HSE06 at r2SCAN's lattice run on ZnTe (F4̄3m), pair made of an interstitial H atom and an interstitial H atom, Q = 0, nearly D2d site symmetry finished: hydrogen–hydrogen bond distance in the defect centre (cell of 64 sites, Brillouin zone sampled at one point) = 0.750 angstrom
HSE06 at r2SCAN's lattice run on tetragonal SnO, pair made of an interstitial H atom and an interstitial H atom, charge state 0, C_4v symmetry finished: H-H bond distance at the defect site = 0.754 angstrom